First-principles data

We ran LDA on Zr2CO in R-3m and found that its electronic density of states near the Fermi level (within about 0.2 eV) is 0.293 states/eV per atom and its Fermi velocity averaged over the Fermi surface is 6.869 10⁵ m/s. We ran PBEsol on Ba₂IrZnO₆ in Fm3̄m, #225 (+2% (001) biaxial strain, out-of-plane dimension fixed) (remark: not the ground state; doubtful: two programs disagree under PBEsol) and found that its electronic density of states near the Fermi level (within about 0.2 eV) is 0.348 states/eV per atom and its spin polarization ratio near the Fermi energy is 39.52 %. When La₂MnCoSi₆ in Amm2, #38 is calculated with PBEsol (remark: doubtful: it relaxed to a cell whose proportions differ from the given one's by over 8%), the enthalpy of formation is -0.67 eV atom⁻¹. We ran HSE06 on GePb2Si2C4Sn in P1 and found that its computed electronic band gap is 1.18 eV. When ZrSnC₂ in P3m1, #156 is calculated with LDA (remark: doubtful: it includes the strain energy of another functional's geometry), the enthalpy of formation is 0.33 eV atom⁻¹. We ran WC on Ca₂MgSe₃ in P3̄m1, #164 and found that its mean atomic volume is 23.6 Å³ per atom. We ran r2SCAN+SOC on BaCaAg2Zn2 in P-3m1 and found that its mean atomic volume is 25.5 Å³ per atom. We ran r2SCAN on In₂Al₂P₃As in P4̄m2, #115 (uniaxially strained by -1.5% along [110]) and found that its computed electronic band gap is 1.51 eV. When BaSrHgP₂ in Cmc2₁, #36 is calculated with r2SCAN, the computed electronic band gap is 0.69 eV. When TaVCu₆Zn₄ in I4/mmm, #139 is calculated with HSE06, the enthalpy of formation is -0.02 eV atom⁻¹. We ran GW (G0W0@r2SCAN) on chalcopyrite ZnSiAs₂ in I4̄2d, #122 (6 GPa) and found that its computed electronic band gap is 1.55 eV. Measurements on ZnSiAs2 (chalcopyrite, I-42d) at ambient pressure find a band gap of 1.7 eV (300 K, direct). We ran TASK on LuInNb₂O₈ in Cm, #8 and found that its electron band mass is 1.49 m₀. We ran PBEsol+SOC on VCu₂ in Immm, #71 (fixed VNi₂ cell) and found that its computed electronic band gap is 0.00 eV. When Bi3SbSSeTe4 in Cm is calculated with r2SCAN+D3(BJ), the density is 7.161 g/cc, the mean nearest-neighbor separation is 2.945 Å, the cell parameter a is 20.39 Å, the b is 4.252 Å, the unit-cell edge length c is 7.381 Å and the lattice angle β of the conventional cell is 96.71 °. We ran MS2 on YScIn2N4 in P4mm (remark: doubtful: it includes the strain energy of another functional's geometry) and found that its enthalpy of formation is -0.84 eV atom⁻¹. When kesterite Ag₂ZnGeS₄ in I4̄, #82 is calculated with HSE06, the enthalpy of formation is -0.50 eV atom⁻¹. As measured, Ag2ZnGeS4 (phase not stated) has a formation enthalpy of -449.2 kJ/mol, or -0.582 eV/atom (298 K). When MoCdInF6 in P312 is calculated with MS-PBEl, the net magnetic moment μ is 0.33 μB per atom. We ran r2SCAN on TaNbAu8 in Cmmm and found that its cell parameter a is 4.155 Å, its b is 20.28 Å, its unit-cell edge length c is 4.154 Å, its density is 17.55 g/cc and its mean nearest-neighbor separation is 2.881 Å. We ran MS2 on Cd₃ZnS₄ in P4̄3m, #215 (6 GPa) and found that its computed electronic band gap is 1.77 eV. We ran HSE06 on Sc₂InYN₄ in Cm, #8 and found that its computed smallest direct gap is 2.431 eV. We ran SCAN+rVV10 on LaPtIrP₂ in I4̄m2, #119 and found that its electronic density of states near the Fermi level (within about 0.2 eV) is 0.615 states/eV per atom. We ran PBEsol on TaZr2Mn in Immm (on the lattice of TaNb2Mn) (remark: without LO-TO splitting) and found that its highest Γ-point phonon frequency is 287 cm^-1. We ran HSE06 on RbBr₂ in I4/mmm, #139 and found that its mean atomic volume is 44.1 Å³ per atom. When YScSn2 in Amm2 is calculated with HSE06, the isotropic aggregate V_S is 2.389 km s⁻¹ and the θ_D from elastic constants is 269.5 K.